First-principles data

TM predicts that neutral V_O (2-fold site) in a sheet of copper(II) sulfate (24 atoms per supercell, pure elements as reference) (remark: doubtful: it includes the strain energy of another functional's geometry) has a ΔEf of 2.5 eV.
r2SCAN gives neutral V_Zn (8-fold site) in Zn4CuMg5 (No. 123) (40 atoms per supercell, pure elements as reference) a ΔEf of 0.4 eV.